| Compound | Case | Theory | Remark | E_t − E_v (0/-1), Si [eV] |
|---|---|---|---|---|
| interstitial hydrogen near the interface between SiO2 and Si(110) | depth 0.0 Å in Si (interface 2), bonded to 1 O in charge state +1 and to 1 Si in charge state -1 | TASK | one site in one model; a metastable level in HSE06; the same calculation in HSE06 missed its lab check | 0.35 |